DFT results

r²SCAN predicts that Ga3AlP2Sb2 (#160) (+1.2% [11-20] uniaxial strain) has a mean strain normal to the load axis of -0.317 %.
r²SCAN gives SrMg2Sn2 (I4/mmm) (+2.4% uniaxial strain along [110]) a mean strain normal to the load axis of -0.690 %.
r²SCAN gives β-MoGe2 (I4/mmm) (+1.6% uniaxial strain along [001]) a mean strain normal to the load axis of -0.303 %.
r²SCAN gives B2NP (#115) (+1% [001] uniaxial strain) a mean strain normal to the load axis of -0.192 %.
r²SCAN predicts that ordered Sc0.5In0.5N (#160) (-0.75% [0001] uniaxial strain) has a mean strain normal to the load axis of 0.192 %.
r²SCAN predicts that AlN (aluminum nitride) (#136) (-3% [110] uniaxial strain) has a mean strain normal to the load axis of 0.606 %.
HSE06 gives CsKNaSb (P-3m1) (-3% uniaxial strain along [11-20]) a mean strain normal to the load axis of 1.007 %.
r²SCAN gives Cs2HgGeSe4 (#121) (-1.2% [110] uniaxial strain) a mean strain normal to the load axis of 0.413 %.
r²SCAN predicts that MgGa2HfO6 (#146) (-1.2% [11-20] uniaxial strain) has a mean strain normal to the load axis of 0.408 %.
r²SCAN gives ordered AlP0.5As0.5 (#115) (+2.4% [001] uniaxial strain) a mean strain normal to the load axis of -0.748 %.
r²SCAN gives Mg3N2 (magnesium nitride) (#167) (+0.5% [0001] uniaxial strain) a mean strain normal to the load axis of -0.089 %.
HSE06 predicts that Cd5SSeTe3 (#160) (+1.6% [0001] uniaxial strain) has a mean strain normal to the load axis of -0.462 %.